DFT results

Task: estimate the r2SCAN+rVV10 result for V6WSe10S4 in R3.
Answer: bulk modulus K 44 GPa

Task: estimate the r2SCAN+rVV10 result for W2Fe2GaSb (tungsten iron gallium antimonide) in I-42d.
Answer: bulk modulus K 220 GPa

Q: What does DFT (r2SCAN) give for Zr3C2Bi2 in R-3m?
A: The bulk modulus K is 56 GPa.

Task: estimate the DFT (r2SCAN) result for SrScSb (strontium scandium antimonide) in I4/mmm.
Answer: bulk modulus K 47 GPa